Q: What does mBEEF give for orthorhombic PtPdNi3 (No. 44)?
A: The calculated electronic band gap is 0.00 eV.

Q: What does v2-sregTM give for cubic Ba2RuFeO6 (No. 225) (+1.5% [111] uniaxial strain, lateral dimensions fixed)?
A: The calculated electronic band gap is 0.00 eV.